Computed values

Q: What does HSE06 give for Ca4O3F2 in C2/m?
A: The volume is 15.4 Å³/atom.

Task: estimate the PBEsol result for hexagonal DyCd2 in P6/mmm.
Answer: volume 23.6 Å³/atom

Task: estimate the PET-OMat-S (machine-learned potential) result for monoclinic AlGa3S4Se2 in Cm.
Answer: volume 25.7 Å³/atom

Task: estimate the HSE06 result for Ba4SiCl4 in C2/m.
Answer: volume 40.7 Å³/atom

Q: What does HSE06 give for monoclinic Sc4Pt2CuZn in C2/m?
A: The volume is 17.8 Å³/atom.

Task: estimate the r2SCAN result for orthorhombic HfIrSn in Pnma.
Answer: volume 19.3 Å³/atom

Q: What does PBEsol give for orthorhombic Cs2SnBr3ClI2 in Fmm2?
A: The volume is 37.4 Å³/atom.

Task: estimate the PBEsol result for monoclinic CdZn2P2 in C2/m.
Answer: volume 17.8 Å³/atom